compound  symmetry  theory  remark  enthalpy of mixing ΔH_mix from the C2/m end members MgRuO₄F and MgRuO₄Cl [meV/atom]
Mg₂Ru₂O₈ClF  Cm  rev-vdW-DF2  doubtful: it includes the strain energy of another functional's geometry  2.667